{"compound": "lanthanum hafnium arsenide LaHf3As4", "space_group": "P-3m1", "method": "r2SCAN+rVV10", "formation enthalpy [eV atom⁻¹]": -1.25}
{"compound": "FeNi7 intermetallic", "space_group": "Fm-3m", "method": "r2SCAN meta-GGA", "bulk modulus K [GPa]": 215}
{"compound": "manganese niobium selenide MnNb3Se8", "space_group": "P-3m1", "method": "r2SCAN+rVV10", "ρ_calc [g/cc]": 5.97, "cohesive energy E_c [eV atom⁻¹]": 4.65, "N(E_F) [per eV per atom]": 0.447}
{"compound": "CrAu7Bi intermetallic", "space_group": "R3m", "method": "r2SCAN meta-GGA", "remark": "the magnetic order is undecided", "maximum magnetic moment on an individual atom [Bohr magnetons]": 3.92, "magnetization [T]": 0.31, "Fermi-level spin polarization magnitude [%]": 7, "ferromagnetic stabilization energy relative to the lowest competing magnetic order [meV per magnetic atom]": 0.0}